Simulation summary

PtSe2 [R-3m], W substituting for Pt, 1 in 8; rVV10 (remark: doubtful: a missing or small moment may come from starting with too little spin, or none); substitution energy: 1.33 eV
TiTa4NbGe3 [R3]; DFT (PBEsol) (remark: doubtful); lattice constant c: 17.13 Å
MnIr₄ [I4/m]; DFT (LDA) (remark: not the ground state); net moment: 0.43 μB per atom
MnAsSe₄ [P-1]; hybrid DFT (HSE06); calculated band gap: 0.00 eV
Sr₃Pd₈Au [C2/m], neutral point defect Auᵢ, simulation box of 36 atoms; DFT (PBEsol) (remark: doubtful: a label or description may not fit the structure that was computed); density of states within about 0.4 eV of the Fermi level: 0.606 states/eV per atom
Pd₈Au₂Te [C2/m]; PET-MAD-S 1.6 (machine-learned potential); energy of formation: -0.14 eV per atom
YTl2BiS4 [P2/m], Zr substituting for Bi, 1 in 4; hybrid DFT (HSE06); calculated widest gap near the Fermi level: 1.427 eV; calculated gap between filled and empty levels: 0.000 eV
Ti₃Mo₂ (0001) surface [R-3m], 9.1-Å-thick slab; WC; work function: 3.20 eV